r2SCAN+rVV10 with HSE06 band edges gives CuBS₂(110) on a WS₂(0001) substrate a VBM of CuBS₂ relative to WS₂ of -0.59 eV and a CBM of CuBS₂ relative to WS₂ of 0.64 eV.